{"compound": "Au3NbSe3S", "space_group": "R3m", "method": "PET-OMAD-S (machine-learned potential)", "B_0 [GPa]": 37}
{"compound": "Zn4TeSSe2", "space_group": "Pm, monoclinic", "method": "MACE-MPA-0 (machine-learned potential)", "B_0 [GPa]": 53}
{"compound": "KNaAu2S2", "space_group": "Amm2", "method": "GGA-PBE", "B_0 [GPa]": 11}
{"compound": "Mg4SnSi3N8", "space_group": "R3m, rhombohedral", "method": "PET-OMAD-S (machine-learned potential)", "B_0 [GPa]": 143}
{"compound": "In3AlGa2N6", "space_group": "P31m, trigonal", "method": "GGA-PBE", "B_0 [GPa]": 143}
{"compound": "Y2Pt2BiSb", "space_group": "R3m, rhombohedral", "method": "GGA-PBE", "B_0 [GPa]": 93}
{"compound": "Ta2BP", "space_group": "R-3m, rhombohedral", "method": "SevenNet-l3i5 (machine-learned potential)", "B_0 [GPa]": 193}
{"compound": "Cu3Ru", "space_group": "Pm-3m, cubic", "method": "GGA-PBEsol", "B_0 [GPa]": 201}
{"compound": "Hf3S5Se", "space_group": "Cm, monoclinic", "method": "PET-OMat-S+D3(BJ) (machine-learned potential)", "B_0 [GPa]": 38}
{"compound": "Cs2KRbS6", "space_group": "Cm, monoclinic", "method": "GGA-PBEsol", "B_0 [GPa]": 16}
{"compound": "HfPbSi4N8", "space_group": "R3m, rhombohedral", "method": "GFN1-xTB (tight binding)", "B_0 [GPa]": 166}
{"compound": "Sn2SiGeO8", "space_group": "Pmmm, orthorhombic", "method": "GGA-PBEsol", "B_0 [GPa]": 216}